Computed values

Calculations on O2 on β-Si3N4(0001) with 6.0 F and 6.0 NH per nm² (associative (non-dissociative) adsorption at 0.67 nm⁻²) with r2SCAN+rVV10 yield a net Bader charge of the adsorbate of 0.00 e, a VL shift upon adsorption of -0.04 eV and an absolute Hirshfeld spin moment of the adsorbate of 1.98 Bohr magnetons.